Formula, Space group, System, Method, Remark, Result, experiment
ZrNbRu2Si2, Pm, at 4 GPa, PBEsol, -, DOS near E_F (about ±0.4 eV) 0.615 states/eV per atom, -
Pb2Si6C7Ge, P3m1, in the Sn2Si6C7Ge lattice, PBEsol, -, DOS near E_F (about ±0.4 eV) 0.151 states/eV per atom, -
Ga5SbAs6, Pmm2, in the Ga5AlAs6 lattice, PBEsol, -, DOS near E_F (about ±0.4 eV) 0.239 states/eV per atom, -
CsK2, P63/mmc, -, PBE, -, DOS near E_F (about ±0.4 eV) 0.851 states/eV per atom, -
TiMoTe4, P-3m1, biaxially strained by -3% in the (0001) plane, LDA, -, DOS near E_F (about ±0.4 eV) 0.543 states/eV per atom, -
TaTe2 (tantalum ditelluride), P63mc, -, PBE+D3(BJ), -, DOS near E_F (about ±0.4 eV) 0.688 states/eV per atom, -
NbWAl10, P312, biaxially strained by +0.75% in the (0001) plane, revTPSS, doubtful, DOS near E_F (about ±0.4 eV) 0.311 states/eV per atom, -
ordered Ta0.5Nb0.5C, Fd-3m, -, LDA (VWN), -, DOS near E_F (about ±0.4 eV) 0.341 states/eV per atom, -
Nb2WTiO8, Pm, biaxially strained by -0.8% in the (001) plane, PBE, -, DOS near E_F (about ±0.4 eV) 0.477 states/eV per atom; mean biaxial stress (tension positive) -2.174 GPa, -
SbB7N8, Cm, in the AlB7N8 lattice, PBE+D3(BJ), -, DOS near E_F (about ±0.4 eV) 0.058 states/eV per atom, -
V4S3Se3Te2, Pm, -, LDA, -, DOS near E_F (about ±0.4 eV) 0.673 states/eV per atom; near-E_F spin polarization -18.95 %; max. atomic spin moment m_s 0.774 μB, -
HfMoSe4, P-3m1, -, LDA, -, DOS near E_F (about ±0.4 eV) 0.206 states/eV per atom, -
Nb3W3C5, Cm, -1.6% biaxial strain in the (001) plane, PBE, -, DOS near E_F (about ±0.4 eV) 0.439 states/eV per atom; elastic strain energy 8.889 meV/atom; mean biaxial stress (tension positive) -7.093 GPa, -
HfWS5, Pmn21, at 2.5 GPa, PBE, -, DOS near E_F (about ±0.4 eV) 0.356 states/eV per atom, -
Ti5NbN6, C2/m, biaxially strained by -3% in the (001) plane, PBEsol, -, DOS near E_F (about ±0.4 eV) 0.395 states/eV per atom; elastic strain energy 36.12 meV/atom; mean biaxial stress (tension positive) -21.17 GPa, -
In3Ag5O4, C2/m, -, PBE+D3(BJ), "doubtful: the average over energy may be far from the value at the Fermi level itself, and can even change the other way", DOS near E_F (about ±0.4 eV) 0.202 states/eV per atom, -
NbW2MoS8, P3m1, -, PBE+D3(BJ), -, DOS near E_F (about ±0.4 eV) 0.189 states/eV per atom, -
CrTiCN, Cm, -, r²SCAN, -, DOS near E_F (about ±0.4 eV) 0.155 states/eV per atom; max. atomic spin moment m_s 2.299 μB, -
ZnCdPbO3, P4mm, under an applied pressure of 1.5 GPa, rev-vdW-DF2, -, DOS near E_F (about ±0.4 eV) 0.074 states/eV per atom, -
ZrMo2N3, P6322, "under biaxial strain of +2.4% in the (11-20) plane, other dimensions fixed", LDA, -, DOS near E_F (about ±0.4 eV) 0.414 states/eV per atom; mean biaxial stress (tension positive) 17.40 GPa, -
Mn (manganese metal), I4/mmm, -, PBEsol, -, DOS near E_F (about ±0.4 eV) 1.305 states/eV per atom; max. atomic spin moment m_s 1.199 μB, "Mn (α, I-43m): ordered moment 1.99 μB (for Mn, site II, noncollinear antiferromagnetic state, Freeman-Watson form factor, neutron diffraction)"
Ga2NAs, Cm, biaxially strained by -0.5% in the (001) plane, vdW-DF-cx, -, DOS near E_F (about ±0.4 eV) 0.088 states/eV per atom; elastic strain energy 0.495 meV/atom; mean biaxial stress (tension positive) -0.839 GPa, -
TaTi2C2Si, P-6m2, "+1.6% strain along the [11-20] axis, no transverse cell relaxation", r²SCAN, -, DOS near E_F (about ±0.4 eV) 0.353 states/eV per atom; elastic strain energy 2.933 meV/atom; uniaxial stress (tension positive) 5.081 GPa, -
Sn4Si4C5Ge3, Pm, -0.75% biaxial strain in the (100) plane, PBEsol, -, DOS near E_F (about ±0.4 eV) 0.157 states/eV per atom; elastic strain energy 1.365 meV/atom; mean biaxial stress (tension positive) -1.779 GPa, -
ordered ZrAs1.25P0.75, Pm, sheared by +0.75% between the [010] and [100] axes, LDA, -, DOS near E_F (about ±0.4 eV) 0.188 states/eV per atom; elastic strain energy 0.377 meV/atom; shear stress 0.911 GPa, -
TaSi5C3Ge3, P3m1, -, LDA, -, DOS near E_F (about ±0.4 eV) 0.274 states/eV per atom, -
NbSi5C6, P3m1, "under biaxial strain of +1.6% in the (0001) plane, other dimensions fixed", r²SCAN, -, DOS near E_F (about ±0.4 eV) 0.178 states/eV per atom; elastic strain energy 10.01 meV/atom; mean biaxial stress (tension positive) 8.633 GPa, -
CdPbS2, P4/mmm, -, PBEsol, -, DOS near E_F (about ±0.4 eV) 0.303 states/eV per atom, -
Ga3AlB2N6, P3m1, -, rev-vdW-DF2, -, DOS near E_F (about ±0.4 eV) 0.065 states/eV per atom, -
Co4NiSi10, R-3m, "under biaxial strain of -4.5% in the (10-10) plane, other dimensions fixed", PBE, -, DOS near E_F (about ±0.4 eV) 0.259 states/eV per atom; elastic strain energy 75.29 meV/atom; mean biaxial stress (tension positive) -23.04 GPa, -
W2MoReTe8, Pm, -, PBE, -, DOS near E_F (about ±0.4 eV) 0.373 states/eV per atom, -
Si3C2Ge, P3m1, at 20 GPa, PBEsol, -, DOS near E_F (about ±0.4 eV) 0.164 states/eV per atom, -